First-principles data

We ran PET-OMAD-S+D3(BJ) (machine-learned potential) on SbSeBr [P63mc] and found that its formation energy is -0.52 eV atom⁻¹.
We ran DFT (LDA) on Ca₈Pt [#225] (remark: doubtful: it includes the strain energy of another functional's geometry) and found that its formation energy is -0.23 eV atom⁻¹.
We ran DFT (LDA) on CaHOBr [#186] (remark: doubtful: it includes the strain energy of another functional's geometry) and found that its formation energy is -2.29 eV atom⁻¹.
When Ca₂UAs₂O₁₀ [#12] is calculated with DFT-HSE06, the formation energy is -2.39 eV atom⁻¹.
We ran DFT-PBEsol on Cd₃PbSe₄ [#221] and found that its formation energy is -0.45 eV atom⁻¹.
When ZrNi3Ge4 [Pm] is calculated with DFT-PBEsol, the formation energy is -0.32 eV atom⁻¹.
When Ge₂S₅ [#12] is calculated with BLYP (remark: doubtful: it includes the strain energy of another functional's geometry), the formation energy is 0.11 eV atom⁻¹.
When Ag₂MgSiSeTe₃ [#8] is calculated with PET-MAD-S 1.6+D3(BJ) (machine-learned potential), the formation energy is -0.38 eV atom⁻¹.